When a substitutional tungsten impurity at the indium site in IGZO (space group P2/m) (with an ordered cation distribution, In sublattice site surrounded by 6 O at 2.19 Å on average, net spin moment 1 μB when the charge is +2 and 2 μB when it is +1) is calculated with HSE06, the configuration coordinate displacement ΔQ for the +2/+1 transition is 1.85 amu^½ Å and the maximum atomic displacement between charge states +2 and +1 is 0.12 angstrom. We ran DD-r²SCAN on a substitutional magnesium impurity at the silicon site neighboring a substitutional tin impurity at the silicon site in quartz (silica) (space group P3₂21) (spin state with total moment 1 μB for defect charge -1 and 0 μB for defect charge -2, metastable form of the defect at charge -2) and found that its configuration coordinate displacement ΔQ for the -1/-2 transition is 9.61 amu^½ Å and its maximum atomic displacement between charge states -1 and -2 is 0.61 angstrom.